Formula  System  Functional  Remark  Result
Si(110)–H (one H per top Si atom) modified by 6.4 nm⁻² of added H  recoil ejection of H from the surface, outermost H atom with 1 H-Si bond to the surface, 4.058 eV recoil along the outward surface normal, 1.25 nm² cell, 0 K, single trajectory  r2SCAN molecular dynamics  -  potential energy gain after 2.03 fs 1.13 eV; potential energy gain after 4.65 fs 2.62 eV; potential energy gain after 8.53 fs 3.35 eV; potential energy gain after 13.98 fs 3.64 eV
a-SiO2 bearing 4.1 Si–CH3 groups per nm²  one impact of a neutral 25 eV H atom, normal incidence (θ = 0°), target point 0.1 Å from the highest Si atom, passing 1.28 Å from H 1.7 Å above the top and 1.40 Å from C 0.8 Å above the top, slab held at 0 K, depth below the uppermost host atom (negative values above it)  r2SCAN molecular dynamics  the pseudopotentials make the closest collision's repulsion too low; one trajectory, not a mean; a learned potential made the glass  potential energy gain after 52.4 fs 1.37 eV
rearranged form of amorphous Al2O3 with F, then modified (O replaced by 2 F: 0.9 per nm²)  recoil ejection of AlF2 from the surface, COM kick to AlF2 along the outward normal, E_recoil = 15.64 eV, 2 Al-O bonds to slab, group's Al at depth 1.32 Å from topmost atom, A_cell = 1.11 nm², T = 0 K, one run  r2SCAN molecular dynamics  a learned potential made the glass  potential energy gain after 7.93 fs 1.06 eV; potential energy gain after 16 fs 2.51 eV; potential energy gain after 24.36 fs 3.71 eV; potential energy gain after 33.17 fs 4.76 eV; potential energy gain after 42.67 fs 6.08 eV; potential energy gain after 55.31 fs 7.92 eV
monolayer of MoS2, then modified (S replaced by Cl: 2.9 per nm²)  recoil ejection of MoCl from the surface, kick along the outward normal to the group MoCl as a whole with ligands that it shared with its neighbours, which has 4 Mo-S, 1 Mo-Cl and 2 Cl-Mo bonds to the surface and whose Mo lies 1.90 Å below the highest atom, 1.40 nm² cell at 0 K, one trajectory after a recoil of 14.76 eV  r2SCAN molecular dynamics  -  potential energy gain after 12.87 fs 2.65 eV; potential energy gain after 25.24 fs 4.69 eV; potential energy gain after 40.58 fs 5.21 eV; potential energy gain after 60.83 fs 6.54 eV; potential energy gain after 78.66 fs 6.92 eV; potential energy gain after 100.09 fs 7.31 eV
bare m-HfO2(-111) surface  one impact of a neutral 50 eV Ar atom, 30° from the surface normal, b = 0.55 Å from Hf (1.2 Å below top) and b = 1.68 Å from O (0.6 Å below top), T_slab = 0 K, depth below the uppermost host atom, negative above  r2SCAN molecular dynamics  one trajectory, not a mean  potential energy gain after 0.8 fs -0.03 eV; potential energy gain after 5 fs -0.04 eV; potential energy gain after 9.2 fs 0.07 eV; potential energy gain after 13.4 fs 0.94 eV; potential energy gain after 17.7 fs 8.30 eV; potential energy gain after 22.9 fs 37.02 eV